Computed values

Q: What does PW6B95-D3(BJ)//ωB97X-D3(BJ) give for the gas-phase encounter complex of MoO2Br2 and SiH(NH2)3 leading to MoH(O)2Br and SiBr(NH2)3 (singlet; second reactant: a molecular model of a hydride on nitride; surface modeled: silicon nitride) (remark: not checked against measurements)?
A: The enthalpy at 298 K relative to the separated reactants is -63.3 kJ/mol.

Task: estimate the ωB97M-V//ωB97X-D3(BJ) result for an intermediate complex in the gas-phase oxidative addition reaction of Co(CO)3 with H2 yielding CoH2(CO)3 (doublet, with both the old and the new bonds) (remark: not checked against measurements).
Answer: enthalpy at 298 K relative to the separated reactants -32.2 kJ/mol

Task: estimate the PBE0-D3(BJ)//ωB97X-D3(BJ) result for the post-reaction complex of the ligand exchange NbI5 + Al(CH3)3 → Nb(CH3)I4 + Al(CH3)2I in the gas phase (singlet) (remark: not checked against measurements).
Answer: enthalpy at 298 K relative to the separated reactants -102.4 kJ/mol

Q: What does ωB97M-V//ωB97X-D3(BJ) give for the MoCl5···N2H4 precursor complex on the gas-phase protolysis pathway to Mo(NH2NH)Cl4 + HCl (doublet) (remark: not checked against measurements)?
A: The enthalpy at 298 K relative to the separated reactants is -119.3 kJ/mol.

Q: What does ωB97M-V//ωB97X-D3(BJ) give for the gas-phase AlCl3···AlH(CH3)2 adduct formed prior to ligand exchange to AlHCl2 and Al(CH3)2Cl (singlet) (remark: not checked against measurements)?
A: The enthalpy at 298 K relative to the separated reactants is -118.5 kJ/mol.

Q: What does PBE0-D3(BJ)//ωB97X-D3(BJ) (ωB97X-V for some structures) give for the product complex of the gas-phase ligand exchange MoOCl4 + AlH3 → MoH(O)Cl3 + AlH2Cl (singlet) (remark: not checked against measurements)?
A: The enthalpy at 298 K relative to the separated reactants is -208.2 kJ/mol.

Task: estimate the PBE0-D3(BJ)//ωB97X-D3(BJ) result for the reactant complex of the gas-phase ligand exchange WCl5 + SiH(CH3)3 → WHCl4 + SiCl(CH3)3 (doublet) (remark: not checked against measurements; strong spin-orbit coupling is left out).
Answer: enthalpy at 298 K relative to the separated reactants -48.7 kJ/mol

Task: estimate the ωB97M-V//ωB97X-D3(BJ) result for the SiH2I2···SiH2 reactant complex on the gas-phase insertion pathway to SiH3SiHI2 (singlet) (remark: not checked against measurements).
Answer: enthalpy at 298 K relative to the separated reactants -46.0 kJ/mol